{"formula": "Al(C2H5)3I* + Cu* → Al(C2H5)2I* + Cu(C2H5)* on θ-CuAl2(101) with mixed Al/Cu termination", "xc": "harmonic transition-state theory on RPBE//rev-vdW-DF2", "remark": "a bond is so stretched that an adsorbate may be little more than its pieces; a lower path, on which other bonds change too, may exist; only an estimate, as no saddle converged", "base-10 logarithm of the per-site reverse rate constant in s⁻¹ at 300 °C and unit coverages": 2.9}